{"compound": "a-SiO₂ (4.1 OH/nm²)", "system": "band of the Si-O stretch of OH bonded to Si (mixed with the bend of OH bonded to Si; motion of the slab's own bonds; the higher in wavenumber of 2 such; one mode per cell) at the reacting site after the step O-H* + HfCl4 → O-HfCl3* + HCl, 1.5 nm² per periodic cell", "method": "DFT-PBEsol", "remark": "such values missed their lab check in r2SCAN+rVV10; one small patch, and a learned potential made the glass; the product may have lower forms", "harmonic frequency [cm^-1]": 1051}
{"compound": "a free-standing (101) film of 8 cation layers cut from non-polar orthorhombic (Pbcn) ZrO2", "system": "indexed on a 5.0 × 5.6 × 5.2 Å cell, with 2 H2O taken up on each face per 41 Å² cell", "method": "r2SCAN on r2SCAN+rVV10 geometries", "remark": "not checked against measurements; the Pbcn crystal isn't quite a minimum; it may have no barrier to the lower form; only metastable", "energy with respect to the bulk monoclinic (P21/c) phase and isolated H₂O at 0 K [meV per cation]": 184.7}
{"compound": "amorphous InGaZnO₄ cooled from the melt at 270 K/ps", "system": "O atom (bonded to 1 In, 1 Ga and 2 Zn; to 1 In, 1 Ga and 1 Zn without the defect; 3.09 Å from the defect) at interstitial H (charge -1; as H on metal; nearest metals Ga at 1.6 Å, Ga at 2.0 Å, In at 2.6 Å, Zn at 3.5 Å and Zn at 3.5 Å)", "method": "DFT (r2SCAN)", "remark": "not checked against measurements; a learned potential made the glass; usually not the lowest form at this charge; without the cell's charged background, about 0.2 eV higher per unit of positive charge; with the core hole its sign may differ", "O 1s BE shift (initial state only) vs. mean O BE of the defect-free film [eV]": 0.09, "O 1s BE shift (initial state only, same atom, defective minus pristine) [eV]": 0.42}
{"compound": "Si₄O₅N₂ glass", "system": "reaction Si-N + HF → Si-F + H-N of one molecule with one Si-N bond, one site chosen for a low-lying product: 1.84 Å bond, attacked Si with 3 O and 1 N neighbors, leaving N with 3 Si neighbors, angles to the bond 110° and 142°", "method": "r2SCAN on r2SCAN+rVV10 geometries", "remark": "barely checked against measurements; a learned potential made the glass; probably about 0.2 eV too low, to judge by coupled cluster on molecules", "transition state energy ETS (referenced to the free gas and pristine glass) [eV]": 0.35, "activation barrier ΔE‡ referenced to the molecule's most stable precursor state at the bond [eV]": 0.32}